r2SCAN run on WC-type NbN finished: reaction exothermicity with solid nickel = 0.00 eV per Ni atom, relative mass increase Δm/m0 for the first Ni uptake step = 0.0 %